HSE06 predicts that a Ga dangling bond (backed by three N) with added SH near the interface of Al2SiO5 on GaN(0001) (distance from interface 1 0.8 Å, within GaN, (0001) Ga-face in contact with Al2SiO5) (remark: one site in one model; the site was built around H, so may be tight; a lower structure may be missing; the passivant also bonds to other atoms; includes a wider rearrangement of the stack; its depth differs with its charge; not checked against measurements) has a passivation reaction energy (negative if exothermic) exchanging atoms with orthorhombic S8 and H2 molecules (Fermi level at mid-gap of GaN) of 1.17 eV and a passivation reaction energy (negative if exothermic) from H2S, releasing 1/2 H2, Fermi level at mid-gap of GaN of 1.60 eV.

HISS predicts that near-interface Ge dangling bond (Ge_3 back-bonds) with added SH, HfO2 on Ge(001) (0.6 Å inside the Ge from interface 2, where its bottom (001) surface meets HfO2) (remark: one site in one model; the site was built around H, so may be tight; a lower structure may be missing; the passivant also bonds to other atoms; includes a wider rearrangement of the stack; a nearby site is lower; a lower state of another sort isn't counted; its depth differs with its charge; not checked against measurements) has a passivation reaction energy (negative if exothermic) exchanging atoms with orthorhombic S8 and H2 molecules (Fermi level at mid-gap of Ge) of -1.79 eV and a defect passivation energy with H2S as the reactant and 1/2 H2 as the byproduct (Fermi energy at the center of the germanium bandgap, negative if exothermic) of -1.29 eV.